Calculated properties

| Formula | Symmetry | System | Theory | Remark | Result |
|---|---|---|---|---|---|
| romarchite (stannous oxide) | - | -3% uniaxial strain along [110] | HSE06+D3(BJ) | - | density of electronic states g(E) within roughly 0.2 eV on either side of the Fermi level 0.047 states/eV per atom; E_strained − E_unstrained 9.813 meV/atom; uniaxial stress (tension positive) -6.445 GPa |
| Zn4Sn3GeN8 | P1, No. 1 | at 5 GPa | HSE06 | - | volume per atom 12.5 Å3/atom |
| Sn4GeSe5 | I4 | - | HSE06 | - | calculated band-gap energy 0.61 eV |
| Ti2W | I4/mmm, No. 139 | - | PBEsol | without LO-TO splitting | highest phonon wavenumber at q = 0 (without LO–TO splitting) 276 1/cm |
| Ta2VN3 | P-62c | on the lattice of Ta2NbN3 | HSE06 | - | calculated band-gap energy 0.00 eV |
| SbTe2 | C2/m, No. 12 | - | PET-OMat-S (machine-learned potential) | without LO-TO splitting | highest phonon wavenumber at q = 0 (without LO–TO splitting) 167 1/cm |
| TaV2C2 | R-3m, No. 166 | - | AM05 | - | density of electronic states g(E) within roughly 0.2 eV on either side of the Fermi level 0.524 states/eV per atom |
| TiTaPtAl3 | Amm2, No. 38 | - | MACE-MPA-0 (machine-learned potential) | without LO-TO splitting | highest phonon wavenumber at q = 0 (without LO–TO splitting) 293 1/cm |
| HgAlSeBr | Cm, No. 8 | - | DD-r²SCANH | - | calculated minimum vertical band gap 3.753 eV |
| Cd2Be2SSe3 | Amm2, No. 38 | - | PBEsol | - | minimum optical phonon frequency ω_min at the Γ point (imaginary modes negative) 42.90 1/cm; one-third of the trace of the high-frequency dielectric tensor 6.764; orientationally averaged refractive index in the long-wavelength limit 2.601 |
| SrSnO3 | C2/m | - | G0W0+BSE | - | binding energy of the lowest Q = 0 exciton 0.550 eV; spectral position of the lowest-energy bright exciton 3.576 eV; n at 589 nm including e–h interaction 1.937 |
| CsAcTeSe | R3m, No. 160 | -0.5% uniaxial strain along [11-20] | HISS | - | calculated band-gap energy 2.94 eV |
| Hg4Sn3PbS4 | P3m1 | - | rev-vdW-DF2 | - | calculated band-gap energy 0.29 eV |
| Zr2MoTiSi4 | Pm, No. 6 | - | SCAN | doubtful: it includes the strain energy of another functional's geometry | formation energy -0.67 eV per atom |
| InGa2AlO6 | P1 | - | HSE06 | - | formation energy -2.10 eV per atom |
| Ga4BAs5 | R3m, No. 160 | +1% uniaxial strain along [11-20] | r²SCAN+D4 | - | calculated minimum vertical band gap 0.185 eV |